First-principles data

[r²SCAN+rVV10] a-Ta3N5, reaction Ta-N + HBr → Ta-Br + H-N of one molecule with one Ta-N bond, for cleavage of one 2.06 Å bond selected for a low transition-state energy, where the attacked Ta has 6 N neighbors and the departing N has 3 Ta neighbors, with angles of 103° and 119° to the bond at that N (remark: a learned potential made the glass; the molecule falls apart with no barrier; the attacked bond doesn't fully break): calculated gap of the cell at Γ (in the product) = 1.63 eV
[PBE0-D3(BJ) on r²SCAN+rVV10 geometries] a-ZnSnO3, reaction Sn-O + HF → Sn-F + H-O of one molecule with one Sn-O bond, for cleavage of one 2.05 Å bond selected for a low transition-state energy, where the attacked Sn has 6 O neighbors and the departing O has 3 Sn neighbors, with angles of 109° and 144° to the bond at that O (remark: a learned potential made the glass): calculated gap of the cell at Γ (before the molecule comes) = 3.16 eV, calculated gap of the cell at Γ (with the molecule beside it, before it reacts) = 3.16 eV
[PBE0-D3(BJ) on r²SCAN+rVV10 geometries] amorphous ZrSiO4, reaction Zr-O + NH3 → Zr-NH2 + H-O of one molecule with one Zr-O bond, at one 2.24 Å bond picked as typical, with the attacked Zr bonded to 6 O, and the leaving O to 1 Si and 2 Zr at angles of 106° and 129° to the bond (remark: a learned potential made the glass; the attacked bond doesn't fully break): calculated gap of the cell at Γ (at the transition state) = 6.08 eV, calculated gap of the cell at Γ (in the product) = 6.16 eV
[PBE0-D3(BJ) on r²SCAN+rVV10 geometries] hydrogen-free silicon oxycarbide glass with 9 atomic percent carbon (simulated as Si42C10O64), reaction Si-C + HBr → Si-Br + H-C of one molecule with one Si-C bond, scission of one typical 1.85 Å bond, first shell of attacked Si: 3 O + 1 C, of departing C: 4 Si, Si–C–Si angles involving this bond 106°, 114° and 122° (remark: the glass is a bond-switching model): calculated gap of the cell at Γ (before the molecule comes) = 6.71 eV, calculated gap of the cell at Γ (with the molecule beside it, before it reacts) = 6.66 eV, calculated gap of the cell at Γ (in the product) = 6.67 eV
[PBE0-D3(BJ) on r²SCAN+rVV10 geometries] a-InGaZnO4, reaction Zn-O + HBr → Zn-Br + H-O of one molecule with one Zn-O bond, representative Zn–O bond of 1.97 Å, attacked Zn 4-coordinated by O, leaving O bonded to 1 Zn, 1 Ga and 2 In at 104°, 106° and 112° to the bond (remark: a learned potential made the glass): calculated gap of the cell at Γ (before the molecule comes) = 3.34 eV
[PBE0-D3(BJ) on r²SCAN+rVV10 geometries] a-Al2SiO5, reaction Al-O + H2 → Al-H + H-O of one molecule with one Al-O bond, local geometry of one site picked for low-energy transition and final states: 1.7 Å bond from the attacked Al (4 O ligands) to the leaving O (bound to 2 Al, 126° apart) (remark: a learned potential made the glass): calculated gap of the cell at Γ (before the molecule comes) = 6.47 eV, calculated gap of the cell at Γ (with the molecule beside it, before it reacts) = 6.58 eV
[PBE0-D3(BJ) on r²SCAN+rVV10 geometries] a-Si2N2O, reaction Si-N + CH3OH → Si-OCH3 + H-N of one molecule with one Si-N bond, single representative site, d(Si–N) = 1.69 Å, attacked Si coordination: 1 O + 3 N, leaving N coordination: 3 Si, ∠Si–N–Si = 90° and 156° to the breaking bond (remark: a learned potential made the glass): calculated gap of the cell at Γ (before the molecule comes) = 4.96 eV, calculated gap of the cell at Γ (with the molecule beside it, before it reacts) = 5.05 eV
[PBE0-D3(BJ) on r²SCAN+rVV10 geometries] a-SnO2, reaction Sn-O + HBr → Sn-Br + H-O of one molecule with one Sn-O bond, one bond chosen as representative, 2.17 Å long, coordination 6 O at the attacked Sn and 3 Sn at the leaving O, angles to the bond at that O 101° and 106° (remark: a learned potential made the glass; the molecule falls apart with no barrier): calculated gap of the cell at Γ (in the product) = 2.84 eV